RPBE on r2SCAN geometries predicts that In on Ti's site in TiSi2 (Cmcm) (rich limits set by the pure elements or spontaneous vacancies, ignoring other compounds) (remark: not checked against measurements) has a heat of solution of bulk indium at the Ti-rich limit of 5.33 eV and a heat of solution of bulk indium at the Si-rich limit of 3.96 eV. r²SCAN gives Pd on the Nb site (PdNb) in NbC (Fm-3m) (rich limits set by the pure elements or spontaneous vacancies, ignoring other compounds) (remark: not checked against measurements) a heat of solution of bulk palladium at the Nb-rich limit of 3.30 eV and a heat of solution of bulk palladium at the C-rich limit of 3.24 eV. r2SCAN+rVV10 on rescaled r2SCAN geometries gives the S–vacancy complex in W (Pm-3n) (the lowest of the inequivalent W sites, S next to 8 W, including the vacancy's formation, S taken from H2S with release of H2) (remark: not checked against measurements) a dissolution energy neglecting zero-point vibrations of 2.18 eV and a zero-point-corrected dissolution energy (zero-point term from r²SCAN) of 2.09 eV. r²SCAN gives K on the Zr site (KZr) in ZrN (Fm-3m) (rich limits set by the pure elements or spontaneous vacancies, ignoring other compounds) (remark: not checked against measurements) a heat of solution of bulk potassium at the Zr-rich limit of 3.82 eV and a heat of solution of bulk potassium at the N-rich limit of 1.60 eV. PBEsol on r2SCAN geometries gives an V atom dissolved interstitially in amorphous Si<sub>3</sub>N<sub>4</sub> (charge +1, Fermi level at mid-gap, mean over cells' lowest sites) (remark: not checked against measurements; a learned potential made the glass; the guest binds to a flaw of the glass in some cells; this method may prefer other sites) an insertion energy relative to bulk V of 1.28 eV and a dissolution energy with respect to a free V atom of -4.70 eV. optB86b-vdW on r2SCAN geometries predicts that Zr on the Ru site (ZrRu) in TiRu (Pm-3m) (rich limits set by the pure elements or spontaneous vacancies, ignoring other compounds) (remark: not checked against measurements; may not be converged with the cell's size) has a heat of solution of bulk zirconium at the Ru-rich limit of 2.55 eV and a heat of solution of bulk zirconium at the Ti-rich limit of 1.02 eV. optB86b-vdW on r2SCAN geometries gives Nb at an interstitial site (Nb<sub>i</sub>) in TiSi (Pnma) (remark: not checked against measurements; it pushes an atom of Ti off its site) a heat of solution of Nb from bulk niobium of 5.09 eV. PBEsol on r2SCAN geometries gives Rh on Os's site in OsAl (Pm-3m) (rich limits set by the pure elements or spontaneous vacancies, ignoring other compounds) (remark: not checked against measurements) a heat of solution of bulk rhodium at the Os-rich limit of -1.44 eV and a heat of solution of bulk rhodium at the Al-rich limit of -2.15 eV. RPBE on r2SCAN geometries gives an La atom dissolved interstitially in amorphous W<sub>36</sub>Si<sub>14</sub>N<sub>50</sub> (relaxed from the largest voids, mean over sites) (remark: not checked against measurements; a learned potential made the glass; the glass settled further at some sites) an insertion energy relative to bulk La of -2.17 eV. HSE06 on r2SCAN geometries gives an extra La atom in borosilicate glass with four B to 15 Si (charge +2, Fermi level at mid-gap, mean over cells' lowest sites) (remark: not checked against measurements; the glass is a bond-switching model) a dissolution energy with respect to a free La atom of -4.50 eV. PBEsol on r2SCAN geometries predicts that an extra Co atom in amorphous Na2Si2O5 (charge 0, mean over cells' lowest sites) (remark: not checked against measurements; a learned potential made the glass) has an insertion energy relative to bulk Co of 2.98 eV and a dissolution energy with respect to a free Co atom of -2.84 eV. r²SCAN gives He trapped at a vacancy of Al in RhAl (Pm-3m) (He next to 8 Rh and 6 Al, including the vacancy's formation, He taken from He gas, removed Al referred to the pure element) (remark: not checked against measurements) a dissolution energy neglecting zero-point vibrations of 3.74 eV and an E<sub>sol</sub> (with ZPE) of 3.83 eV. HSE06 on r2SCAN geometries predicts that an extra Ti atom in amorphous Si3N4 (charge 0, mean over cells' lowest sites) (remark: not checked against measurements; a learned potential made the glass; the guest binds to a flaw of the glass in some cells; the glass settled further in some cells) has a dissolution energy with respect to a free Ti atom of -4.48 eV. HSE06 on r2SCAN geometries predicts that atomic Y incorporated interstitially in silicon-rich a-SiN:H ([H] = 13 at.%) (charge +1, Fermi level at mid-gap, mean over cells' lowest sites) (remark: not checked against measurements; the glass is a bond-switching model) has a dissolution energy with respect to a free Y atom of -5.14 eV. HSE06 on r2SCAN geometries predicts that an extra Mg atom in hydrogenated amorphous carbon (a-C:H) with 36% H (charge +1, Fermi level at mid-gap, mean over cells' lowest sites) (remark: not checked against measurements; the glass is a bond-switching model; charge or spin leaves the guest in some cells) has a dissolution energy with respect to a free Mg atom of 0.36 eV. r2SCAN+rVV10 on r2SCAN geometries predicts that an extra iridium atom in phosphosilicate glass with a 1:8 P-to-Si ratio (charge -1, Fermi level at mid-gap, mean over cells' lowest sites) (remark: not checked against measurements; the glass is a bond-switching model) has an insertion energy relative to bulk Ir of 5.38 eV and a dissolution energy with respect to a free Ir atom of -2.19 eV. PBE0-D3(BJ) on r2SCAN+rVV10 geometries gives one Ar atom in Ta<sub>3</sub>N<sub>5</sub> glass (at one cell's lowest site, centred 2.82 Å from the nearest atom of the undisturbed glass, closest contact Ar to N 2.90 Å) (remark: not checked against measurements; a learned potential made the glass) a solution energy (relative to the free gas, negative if bound) of 0.06 eV. RPBE on r2SCAN geometries gives an Au atom dissolved interstitially in amorphous Ru<sub>80</sub>P<sub>20</sub> (relaxed from the largest voids, mean over sites) (remark: not checked against measurements; a learned potential made the glass) an insertion energy relative to bulk Au of 1.69 eV. RPBE on r2SCAN geometries gives Ir on the Ni site (IrNi) in NiSi (Pnma) (remark: not checked against measurements) a dissolution energy of Ir with elemental bulk Ir and Ni as reference states of -0.50 eV. RPBE on r2SCAN geometries gives Cr at an interstitial site (Cr<sub>i</sub>) in Ta (P4<sub>2</sub>/mnm) (remark: not checked against measurements) a heat of solution of Cr from bulk chromium of 2.46 eV. RPBE on r2SCAN geometries predicts that Ta at an interstitial site (Ta<sub>i</sub>) in NbB<sub>2</sub> (P6/mmm) (remark: not checked against measurements) has a heat of solution of Ta from bulk tantalum of 10.89 eV. optB86b-vdW on r2SCAN geometries gives Cr on the Ta site (CrTa) in Ta<sub>5</sub>N<sub>6</sub> (P6<sub>3</sub>/mcm) (the lowest of the inequivalent sites) (remark: not checked against measurements) a dissolution energy of Cr with elemental bulk Cr and Ta as reference states of 0.88 eV. PBEsol on r2SCAN geometries gives Os on the Si site (OsSi) in WSi<sub>2</sub> (I4/mmm) (remark: not checked against measurements; may not be converged with the cell's size) a dissolution energy of Os with elemental bulk Os and Si as reference states of 3.87 eV. PBE0-D3(BJ) on r2SCAN+rVV10 geometries gives one Ne atom in Ta<sub>2</sub>O<sub>5</sub> glass (at one cell's lowest site, centred 2.55 Å from the nearest atom of the undisturbed glass, closest contact Ne to O 2.63 Å) (remark: not checked against measurements; a learned potential made the glass) a solution energy (relative to the free gas, negative if bound) of 0.05 eV. r²SCAN predicts that an Pd atom dissolved interstitially in amorphous Ru<sub>46</sub>W<sub>28</sub>N<sub>26</sub> (relaxed from the largest voids, mean over sites) (remark: not checked against measurements; a learned potential made the glass; the glass settled further at some sites) has an insertion energy relative to bulk Pd of 0.48 eV. RPBE on r2SCAN geometries predicts that an extra Rh atom in amorphous W39Si23N38 (relaxed from the largest voids, mean over sites) (remark: not checked against measurements; a learned potential made the glass; an estimate, as the glass settled further at some sites; the glass settled further at some sites) has an insertion energy relative to bulk Rh of 0.01 eV. RPBE on r2SCAN geometries gives Cu on Ru's site in Ru2Al3 (I4/mmm) (rich limits set by the pure elements or spontaneous vacancies, ignoring other compounds) (remark: not checked against measurements) a heat of solution of bulk copper at the Ru-rich limit of 1.12 eV and a heat of solution of bulk copper at the Al-rich limit of -0.56 eV. r2SCAN+rVV10 on r2SCAN geometries predicts that one excess W atom in organosilicate low-k dielectric (SiCOH) with 1/4 of bridges as CH<sub>2</sub> (charge +2, Fermi level at mid-gap, mean over cells' lowest sites) (remark: not checked against measurements; the glass is a bond-switching model) has an insertion energy relative to bulk W of 7.58 eV and a dissolution energy with respect to a free W atom of -0.77 eV. PBEsol on r2SCAN geometries gives Ge on the W site (GeW) in WN (Pm-3m) (remark: not checked against measurements) a dissolution energy of Ge with elemental bulk Ge and W as reference states of 3.80 eV. PBEsol on r2SCAN geometries gives Sb on Rh's site in Rh (Fm-3m) (remark: not checked against measurements) a heat of solution of Sb from bulk antimony of -0.46 eV. optB86b-vdW on r2SCAN geometries predicts that Sb on the Mo site (SbMo) in MoSi<sub>2</sub> (I4/mmm) (remark: not checked against measurements; may not be converged with the cell's size) has a dissolution energy of Sb with elemental bulk Sb and Mo as reference states of 6.82 eV. r2SCAN+rVV10 on rescaled r2SCAN geometries predicts that Br trapped at a vacancy of Ir in IrAl (Pm-3m) (Br next to 8 Al and 5 Ir, including the vacancy's formation, Br taken from Br2 gas, removed Ir referred to the pure element) (remark: not checked against measurements; the real crystal is probably full of vacancies, unlike this ideal one) has a dissolution energy neglecting zero-point vibrations of 6.22 eV and a zero-point-corrected dissolution energy (zero-point term from r²SCAN) of 6.24 eV.